According to HSE, a (10-10) slab of rhombohedral Pt3B2 (space group #167) (5.1 Å thick) (remark: doubtful: it includes the strain energy of another functional's geometry) has a γ_surf of 1.39 J/m^2.
At the GGA-PBEsol level, a (010) slab of orthorhombic Cd2ZnSe3 (space group #44) (6.3 Å thick) shows a γ_surf of 0.39 J/m^2.
At the vdW-DF3-opt2 level, a (10-10) slab of hexagonal LaPdPb (space group #189) (6.7 Å thick) (remark: doubtful: it includes the strain energy of another functional's geometry) shows a γ_surf of 1.17 J/m^2.
According to EAM (force field), a (11-20) slab of hexagonal MoNiCu (space group #187) (10.2 Å thick) has a γ_surf of 1.63 J/m^2.
At the r²SCAN level, a (100) slab of monoclinic Mg3Pt7 (space group #12) (6.9 Å thick) shows a γ_surf of 1.53 J/m^2.
At the SG4 level, the (100) surface of SnHg3S4 (space group I-42m) (15.0 Å film) (remark: doubtful: it includes the strain energy of another functional's geometry) shows a γ_surf of 0.25 J/m^2.
According to PET-OMAD-S (machine-learned potential), a (010) slab of orthorhombic Ag3AuS2 (space group #72) (12.7 Å thick) has a γ_surf of 0.23 J/m^2.
According to SOGGA, a (11-20) slab of hexagonal Ru5Rh (space group #187) (4.0 Å thick) (remark: doubtful: it includes the strain energy of another functional's geometry) has a γ_surf of 3.69 J/m^2.
According to SevenNet-l3i5 (machine-learned potential), the (110) surface of Cd2OTe (space group I-42d) (8.2 Å film) has a γ_surf of 0.32 J/m^2.
At the HSE level, a (100) slab of tetragonal CaMnRuSi2 (space group #119) (4.0 Å thick) (remark: doubtful: it includes the strain energy of another functional's geometry) shows a γ_surf of 1.45 J/m^2.
At the SevenNet-l3i5 (machine-learned potential) level, a (010) slab of monoclinic ordered Cd0.2Zn0.8Te (space group #8) (8.7 Å thick) shows a γ_surf of 0.20 J/m^2.
According to HSE, a (010) slab of orthorhombic Mg2HgS3 (space group #43) (18.2 Å thick) has a γ_surf of 0.42 J/m^2.